Compound, Space group, System, Method, Remark, Isotropic part of the ²⁹Si hyperfine tensor [MHz], Axial component b of the ²⁹Si hyperfine tensor (A∥ = a + 2b) [MHz]
c-Si, -, "Mo_i, charge +1, spin 1/2, about C3v symmetry, nucleus: Si with 4 Si at 2.35 to 2.36 Å, 4.52 Å from the atom with the most spin, mean of 3 alike", PBEsol on HSE06 geometries, sensitive to the k-mesh; the isotropic part lacks core polarization, -5.90, -0.45
4H-SiC, P63mc, "Cu on Si's site, 4H polytype, charge +1, spin 1, on the hexagonal site of Si, about C1 symmetry, nucleus: Si with 4 C at 1.86 to 1.89 Å, 1.86 Å from the atom with the most spin", DD-PBE0 on HSE06 geometries, "rough, as it's sensitive to the k-mesh; the isotropic part lacks core polarization", 7.79, -0.63
β-Si3N4, P63/m, "interstitial Au, charge -2, spin 1/2, about Cs symmetry, nucleus: Si with 4 N at 1.78 to 1.89 Å and 1 Si at 2.47 Å, with the most spin, mean of 2 alike", DD-PBE0 on HSE06 geometries, this charge is never the stable one; the isotropic part lacks core polarization, -207, -23.6